BaAuIn₂Ge(100) surface (I4mm), 4.7 Å thick film by optB88-vdW → work function 3.8 eV
TaTe₄I (P-1), free-standing 2D crystal, 1-layer by HSE06+D3 → ionization energy 5.5 eV
Ir₂RhGa₄ (I4/mmm), neutral Ga-on-Rh antisite defect (GaRh), periodic cell with 28 atoms by HSE06 → density of states within about 0.4 eV of the Fermi level 0.320 states/eV per atom
Sc₃Cu₂Zn (P4/mmm), Zn-site Al (AlZn), 1-in-4 replacement by vdW-DF-cx → density of states within about 0.4 eV of the Fermi level 0.820 states/eV per atom